{"compound": "V₁₁Ir intermetallic", "space_group": "No. 12", "system": "neutral vanadium vacancy (site 1 of 5), 24 atoms/cell", "method": "HSE", "electronic DOS in a window of about ±0.4 eV centered on the Fermi energy [states/eV per atom]": 0.935}
{"compound": "α-Pt₃Nb", "method": "GGA-PBEsol", "electronic DOS in a window of about ±0.4 eV centered on the Fermi energy [states/eV per atom]": 0.599}
{"compound": "Cu₃SbSe₄", "space_group": "No. 215", "method": "rev-vdW-DF2", "electronic DOS in a window of about ±0.4 eV centered on the Fermi energy [states/eV per atom]": 0.444}
{"compound": "1T-PtTe₂", "system": "zinc-for-platinum substitution, 1 in every 9 substituted", "method": "r²SCAN+SOC", "electronic DOS in a window of about ±0.4 eV centered on the Fermi energy [states/eV per atom]": 0.382}
{"compound": "thorium iridium silicide (ThIrSi₃)", "space_group": "No. 107", "system": "neutral hydrogen in an interstitial position, 25 atoms/cell", "method": "r²SCAN", "electronic DOS in a window of about ±0.4 eV centered on the Fermi energy [states/eV per atom]": 0.343}
{"compound": "SrYIr₄ intermetallic", "space_group": "No. 216", "system": "sodium-for-strontium substitution, 1 in every 4 substituted", "method": "GGA-PBEsol", "electronic DOS in a window of about ±0.4 eV centered on the Fermi energy [states/eV per atom]": 0.704}
{"compound": "Sc4MnCrCo6", "space_group": "C2/m", "method": "BEEF-vdW", "electronic DOS in a window of about ±0.4 eV centered on the Fermi energy [states/eV per atom]": 0.643, "electron spin polarization in an energy window around E_F [%]": 46.68, "largest local magnetic moment (spin contribution) [μB]": 3.127}
{"compound": "La3P2", "space_group": "R-3m", "method": "GGA-PBEsol", "electronic DOS in a window of about ±0.4 eV centered on the Fermi energy [states/eV per atom]": 0.930}